Computed values

r2SCAN run on hafnium carbide [Fm-3m, no. 225], tensile axis ∥ [100], all other σij = 0 finished: volume change at 1% tensile strain = 0.7 %, volume change at 2.5% tensile strain = 1.6 %, volume change at 5% tensile strain = 3.3 %, volume change at 7.5% tensile strain = 5.0 %
r2SCAN run on ZrC [Fm-3m], in tension along [110], other stresses relaxed (remark: past the first instability in r2SCAN) finished: volume change at 15% tensile strain = 9.4 %, volume change at 17.5% tensile strain = 11.1 %, volume change at 20% tensile strain = 12.8 %, volume change at 22.5% tensile strain = 14.5 %, volume change at 25% tensile strain = 16.2 %, volume change at 27.5% tensile strain = 18.0 %
r2SCAN run on ScN [Fm-3m], in tension along [111], other stresses relaxed (remark: past the first instability in r2SCAN) finished: volume change at 25% tensile strain = 22.3 %, volume change at 27.5% tensile strain = 25.4 %, volume change at 30% tensile strain = 28.4 %, volume change at 32.5% tensile strain = 31.4 %, volume change at 35% tensile strain = 34.2 %, volume change at 37.5% tensile strain = 36.9 %
r2SCAN run on GaP [F-43m], in shear on (111) along [11-2], other stresses relaxed finished: change in volume when sheared to 1.4% strain = 0.0 %, change in volume when sheared to 3.5% strain = 0.0 %, change in volume when sheared to 7% strain = -0.1 %, change in volume when sheared to 10.5% strain = -0.2 %, change in volume when sheared to 14% strain = -0.3 %, change in volume when sheared to 17.5% strain = -0.6 %
r2SCAN run on TaAl3 [I4/mmm], D022 structure, under a constant hydrostatic pressure of 8 GPa, in tension along [001], other stresses relaxed, stress and strain counted from the hydrostatic state finished: volume change at 1% tensile strain = 0.7 %, volume change at 2.5% tensile strain = 1.7 %, volume change at 5% tensile strain = 3.5 %, volume change at 7.5% tensile strain = 5.3 %, volume change at 10% tensile strain = 7.2 %, volume change at 12.5% tensile strain = 9.2 %
r2SCAN run on titanium aluminide [P4/mmm, no. 123], L1_0 structure under [110] compression, free to relax in all other stress components (remark: past the first instability in r2SCAN) finished: change in volume when compressed to 26% strain = -15.2 %, change in volume when compressed to 28% strain = -16.3 %, change in volume when compressed to 30% strain = -18.2 %
r2SCAN run on gallium antimonide [F-43m, no. 216], [100] tensile test at a constant confining pressure of 4 GPa, other stresses relaxed, stress and strain measured from the hydrostatically compressed state finished: volume change at 27.5% tensile strain = 10.3 %, volume change at 28.7% tensile strain = 10.1 %, volume change at 30% tensile strain = 9.2 %
r2SCAN run on AlP [F-43m], in shear on (111) along [-1-12], other stresses relaxed (remark: past the first instability in r2SCAN) finished: change in volume when sheared to 28% strain = -1.6 %, change in volume when sheared to 31.5% strain = -1.9 %, change in volume when sheared to 32.9% strain = -2.1 %, change in volume when sheared to 35% strain = -2.4 %, change in volume when sheared to 38.5% strain = -3.2 %
r2SCAN run on gallium nitride [F-43m, no. 216], tensile axis ∥ [100], all other σij = 0 (remark: past the first instability in r2SCAN) finished: volume change at 35% tensile strain = 20.8 %, volume change at 37.5% tensile strain = 23.2 %, volume change at 40% tensile strain = 25.7 %, volume change at 42.5% tensile strain = 27.9 %, volume change at 45% tensile strain = 30.2 %, volume change at 47.5% tensile strain = 32.0 %
r2SCAN+rVV10 run on hafnium disulfide [P-3m1, no. 164], 1T polytype, uniaxial tension along [2-1-10], all other stress components relaxed (remark: past the first instability in r2SCAN+rVV10) finished: volume change at 25.6% tensile strain = 1.9 %
PBEsol run on cobalt [Fm-3m, no. 225], sheared along [1-10] on (111), cell otherwise free to relax finished: change in volume when sheared to 17.5% strain = 0.9 %
r2SCAN run on Pt [Fm-3m], in tension along [100], other stresses relaxed (remark: a lower, probably false magnetic state was set aside; past the first instability in r2SCAN) finished: volume change at 37.5% tensile strain = 18.0 %, volume change at 40% tensile strain = 19.7 %
r2SCAN run on copper [Fm-3m, no. 225], ordered Pd-for-Cu substitution (1 per 16 Cu sites), charge-neutral Cu15Pd supercell (Im-3m) under uniaxial tensile stress along [110] finished: volume change at 1% tensile strain = 0.3 %, volume change at 2.5% tensile strain = 0.7 %, volume change at 5% tensile strain = 1.2 %, volume change at 6.2% tensile strain = 1.4 %, volume change at 7.5% tensile strain = 1.5 %, volume change at 8.8% tensile strain = 1.6 %
r2SCAN run on TiO2 [I41/amd], anatase structure, in tension along [100], other stresses relaxed (remark: past the first instability in r2SCAN) finished: volume change at 5% tensile strain = 1.8 %, volume change at 7.5% tensile strain = 3.2 %, volume change at 10% tensile strain = 4.8 %, volume change at 12.5% tensile strain = 6.7 %, volume change at 15% tensile strain = 8.7 %, volume change at 17.5% tensile strain = 10.7 %
PBEsol run on equiatomic iron-cobalt [Pm-3m, no. 221], tensile axis ∥ [100], all other σij = 0 finished: volume change at 1% tensile strain = 0.2 %, volume change at 2.5% tensile strain = 0.6 %, volume change at 5% tensile strain = 1.1 %, volume change at 7.5% tensile strain = 1.4 %, volume change at 10% tensile strain = 1.5 %, volume change at 11.2% tensile strain = 1.5 %
r2SCAN run on tungsten carbide [P-6m2, no. 187], WC prototype, [0001] tensile loading, all other stresses zero (remark: past the first instability in r2SCAN) finished: volume change at 30% tensile strain = 19.0 %, volume change at 32.5% tensile strain = 20.4 %, volume change at 35% tensile strain = 21.5 %
r2SCAN run on silica [P4_2/mnm, no. 136], rutile type, tensile loading in the [110] direction, transverse and shear stresses relaxed (remark: past the first instability in r2SCAN) finished: volume change at 5% tensile strain = 4.2 %, volume change at 7.5% tensile strain = 6.5 %, volume change at 10% tensile strain = 8.9 %, volume change at 12.5% tensile strain = 11.5 %, volume change at 15% tensile strain = 14.2 %, volume change at 17.5% tensile strain = 17.0 %
r2SCAN run on aluminum arsenide [F-43m, no. 216], sheared along [100] on (001), cell otherwise free to relax finished: change in volume when sheared to 1.4% strain = 0.0 %, change in volume when sheared to 3.5% strain = 0.0 %, change in volume when sheared to 7% strain = 0.0 %, change in volume when sheared to 10.5% strain = 0.0 %, change in volume when sheared to 14% strain = 0.0 %, change in volume when sheared to 17.5% strain = 0.0 %
r2SCAN run on beryllium [P6_3/mmc, no. 194], sheared along [1-100] on (0001), cell otherwise free to relax finished: change in volume when sheared to 1.4% strain = 0.0 %, change in volume when sheared to 3.5% strain = 0.1 %, change in volume when sheared to 7% strain = 0.2 %, change in volume when sheared to 10.5% strain = 0.3 %, change in volume when sheared to 12.2% strain = 0.4 %, change in volume when sheared to 14% strain = 0.5 %
r2SCAN run on strontium fluoride [Fm-3m, no. 225], CaF2-type, under pure shear stress on (001) along [110] finished: change in volume when sheared to 21% strain = 1.0 %
r2SCAN run on vanadium disilicide [P6_222, no. 180], C40-type structure, tensile axis [2-1-10], uniaxial stress state (remark: run without spin, though a magnetic state lies lower at the highest stress) finished: volume change at 1% tensile strain = 0.7 %, volume change at 2.5% tensile strain = 1.9 %, volume change at 5% tensile strain = 3.8 %, volume change at 7.5% tensile strain = 5.7 %, volume change at 10% tensile strain = 7.7 %, volume change at 12.5% tensile strain = 9.6 %
r2SCAN run on titanium disilicide [P6_222, no. 180], C40 structure, (11-21)[-12-1-3] shear, all other stress components relaxed finished: change in volume when sheared to 21% strain = 2.3 %, change in volume when sheared to 24.5% strain = 3.4 %, change in volume when sheared to 26.2% strain = 4.1 %, change in volume when sheared to 28% strain = 6.0 %
r2SCAN run on tantalum disilicide [P6_222, no. 180], C40 structure, (11-20)[0001] shear, all other stress components relaxed finished: change in volume when sheared to 22.8% strain = 2.0 %, change in volume when sheared to 24.5% strain = 2.4 %
r2SCAN run on ruthenium [P6_3/mmc, no. 194], ordered Pb-for-Ru substitution (1 per 16 Ru sites), electrically neutral P-6m2 cell of Ru15Pb, tensile test along [0001], fully relaxed apart from the imposed strain (remark: run without spin, though a magnetic state lies lower at the highest stress) finished: volume change at 12.5% tensile strain = 7.1 %, volume change at 15% tensile strain = 8.5 %, volume change at 17.5% tensile strain = 9.9 %